DFT results

| compound | functional | remark | bond dissociation energy (BDE) at 0 K [eV] |
|---|---|---|---|
| gas-phase dissociation GeHEt2 → GeHEt + C2H5 | CCSD(T)//ωB97X-D3(BJ) | not checked against measurements | 1.99 |